Simulation summary

fluorinated monoclinic HfO2(-111), with 18.3 F per nm², surface F atom (bonded to Hf, and to Hf of the adsorbate; 0.5 Å above the adsorbate-free surface's top heavy atom) beside intact adsorbed HfCp(NMe2)3, coverage 0.76 per nm² | HSE06 ΔSCF on r²SCAN+rVV10 geometries (remark: its lab check passed, but had no case like this; the surface is metastable, as it has a lower form; a bond of the surface opens) | F 1s binding energy (referenced to the vacuum level of the adsorbate-free surface, calibrated to one measured line): 692.68 eV